{"compound": "hafnium(IV) oxide", "space_group": "Pca2_1", "system": "La–Y complex (La_Hf–Y_Hf), charge -1, spin 1/2, about C1 symmetry, nucleus: Hf with 7 O at 2.04 to 2.23 Å, 3.02 Å from the atom with the most spin", "method": "r²SCAN on HSE06 geometries", "remark": "this charge is never the stable one; the electron may be partly the host's own; the isotropic part lacks core polarization", "isotropic hyperfine coupling constant of ¹⁷⁷Hf [MHz]": -6.59, "¹⁷⁷Hf dipolar HFC A_dip (A∥ = A_iso + 2A_dip) [MHz]": -0.29}